Computed values

We ran r2SCAN+D3(BJ) on a Nb dopant on a Zr site in orthorhombic Zr2TiIr2In3 intermetallic (Amm2) (on 1 of 6 sublattice sites) and found that its substitution energy is 1.2 eV. When the (10-10) surface of NbCu2 (P6/mmm) (11.0 Å film) is calculated with WC, the calculated E_g is 0.0 eV. When S substituting for I (site 2 of 8) in 8H-CdI2 (P3m1) (1 in 24) is calculated with LDA, the net spin magnetization integrated over the cell is 1 Bohr magnetons and the largest local magnetic moment (spin contribution) is 0.672 Bohr magnetons. When a neutral vacancy on the Rh sublattice in cubic rhodium tin antimonide (Rh6SnSb) (Fm-3m) (32-atom supercell) is calculated with optB88-vdW, the density of electronic states g(E) within roughly 0.4 eV on either side of the Fermi level is 1.053 states/eV per atom. We ran r2SCAN+D4 on a sheet of GaCl (C2/m) (4 layers) and found that its directional harmonic mean hole mass ⟨1/m_h*⟩⁻¹ is 0.113 m_e. We ran TM on tetragonal La2PoTe (P4/mmm) and found that its density of electronic states g(E) within roughly 0.4 eV on either side of the Fermi level is 0.655 states/eV per atom and its ΔE_mix vs. Fm-3m LaPo and Fm-3m LaTe is 7.576 meV per atom. When orthorhombic Ga2BN2P (Imm2) is calculated with HSE, the directional harmonic mean hole mass ⟨1/m_h*⟩⁻¹ is 0.358 m_e, the Voigt–Reuss–Hill shear modulus is 119.7 GPa, the Hill-averaged Young's modulus is 295.0 GPa, the ν_VRH is 0.232, the isotropic aggregate V_P is 8.276 km/s and the shear sound speed (polycrystalline) is 4.889 km/s. We ran r²SCAN on a neutral vacancy on the Pb sublattice (site 1 of 4) in orthorhombic Pb6SeTe5 (Pmmm) (24-atom supercell) and found that its mean radial shift ⟨Δr⟩ of the defect's first neighbours (negative if inward) is 0.048 angstrom and its maximum host-atom displacement Δr_max is 0.264 angstrom. When a neutral vacancy on the Mo sublattice (next to 6 Se) in monoclinic WMo3Se7Te (Pm) (24-atom supercell) is calculated with r²SCAN (remark: doubtful), the net spin magnetization integrated over the cell is 0.444 Bohr magnetons and the largest local magnetic moment (spin contribution) is 0.116 Bohr magnetons. When a Hf dopant on a Sc site in tetragonal ScZrRuIn intermetallic (P4mm) (on 1 of 8 sublattice sites) is calculated with r²SCAN (remark: doubtful), the net spin magnetization integrated over the cell is 0.127 Bohr magnetons and the largest local magnetic moment (spin contribution) is 0.015 Bohr magnetons. When a neutral vacancy on the P sublattice (site 3 of 3) in monoclinic TaNb7As3P5 (C2) (32-atom cell, chemical potentials of the pure elements) is calculated with r2SCAN+D3(BJ)-ATM, the ΔE_f is 4.9 eV. When the (11-20) face of rhombohedral ZnInAsTe (R3m) (t_film = 10.7 Å) is calculated with HSE, the CBM depth below vacuum is 4.0 eV. We ran GGA-PBEsol on tetragonal titanium nickel antimonide (TiNi12Sb3) (P4/mmm) and found that its elastic stiffness coefficient c33 is 273.9 GPa, its elastic stiffness coefficient c44 is 91.43 GPa and its ν_VRH is 0.323. We ran rev-vdW-DF2 on a neutral N interstitial in Ta2V3Co (R-3m) (24-atom cell) and found that its density of electronic states g(E) within roughly 0.4 eV on either side of the Fermi level is 1.061 states/eV per atom. We ran r2SCAN+rVV10 on the (100) face of orthorhombic SrCo2GeN (Cmcm) (t_film = 7.8 Å) and found that its surface energy is 1.8 J/m². We ran PET-OMat-S (machine-learned potential) on neutral antisite Ta on the Se sublattice (3-fold site) in monoclinic tantalum tin selenide (Ta2SnSe4) (Cm) (35-atom cell, chemical potentials of the pure elements) and found that its ΔE_f is 3.8 eV. When the (110) face of tetragonal WMoPt4 intermetallic (P4/mmm) (t_film = 5.8 Å) is calculated with HISS+SOC, the electron work function is 5.2 eV. When a Ti dopant on a Sn site in monoclinic copper tin telluride (Cu2SnTe3) (Cm) (on 1 of 5 sublattice sites) is calculated with r²SCAN, the length of lattice vector a is 7.463 angstrom, the length of lattice vector b is 12.94 angstrom, the c lattice constant is 4.319 angstrom, the average distance from the impurity site to the 4 nearest atoms is 2.678 angstrom and the relative change in mean atomic volume is -1.218 %. We ran MS0 on monoclinic cadmium mercury sulfide (Cd5Hg7S12) (Pm) (remark: doubtful: it includes the strain energy of another functional's geometry) and found that its ΔH_f is -0.4 eV/atom. We ran PET-OMat-S (machine-learned potential) on the (100) face of tetragonal lithium niobium oxide (Li3NbO4) (I4/mmm) (t_film = 10.2 Å) and found that its surface energy is 0.5 J/m². When cubic Pd4Al intermetallic (P2_13) is calculated with HSE12, the density of electronic states g(E) within roughly 0.4 eV on either side of the Fermi level is 0.282 states/eV per atom. We ran GGA-PBEsol on neutral antisite Fe on the Au sublattice in tetragonal FeRh4AuGa2 intermetallic (P4/mmm) (32-atom supercell) and found that its density of electronic states g(E) within roughly 0.4 eV on either side of the Fermi level is 0.709 states/eV per atom, its DOS spin polarization near E_F is -5.17 %, its net spin magnetization integrated over the cell is 21.45 Bohr magnetons and its largest local magnetic moment (spin contribution) is 3.224 Bohr magnetons. We ran LDA on rhombohedral In8P3As5 (R3m) and found that its calculated ε(lowest unoccupied) − ε(highest occupied) is 0.000 eV. We ran WC on a neutral vacancy on the F sublattice (site 1 of 3) in a sheet of In3SeF7 (33-atom supercell) (remark: doubtful) and found that its electron work function is 4.5 eV. When the (100) face of tetragonal barium molybdenum iron phosphide (BaMoFeP2) (I-4m2) (t_film = 7.7 Å) is calculated with mTASK, the net magnetic moment μ is 0.5 μB per atom. When the (101) surface of ScV2Ga4 (I4/mmm) (4.0 Å film) is calculated with WC, the electron work function is 4.6 eV. When the (100) surface of Hf2CoSn (P21/m) (16.3 Å film) is calculated with GGA-PBEsol, the electron work function is 4.3 eV. We ran SevenNet-0 (machine-learned potential) on triclinic Mg5CrSi6O18 (P-1) (intermediate defect pair) (remark: doubtful: the cells may differ in a second way, such as a distortion that only some of them made, so their differences needn't come from the stated change) and found that its E_int of the pair (< 0 for attraction) is 0.310 eV. When Bi substituting for Po (6-fold site) in RaPo3 (P4/mbm) (1 in 24) is calculated with HSE (remark: doubtful: it includes the strain energy of another functional's geometry), the substitution energy is 1.2 eV. When MgCdHg3O5 (Cm) is calculated with vdW-DF-C09, the density of electronic states g(E) within roughly 0.4 eV on either side of the Fermi level is 0.140 states/eV per atom. When a (11-20) film of BaSrPtSi (about 11 Å thick (on the ordered crystal's own axes), with Ca for the outermost Ba) is calculated with HSE, the density of electronic states g(E) within roughly 0.2 eV on either side of the Fermi level is 0.600 states/eV per atom. We ran HSEsol on a neutral La interstitial in LaPtAlSi2 (I4mm) (45-atom cell) and found that its density of electronic states g(E) within roughly 0.4 eV on either side of the Fermi level is 0.298 states/eV per atom.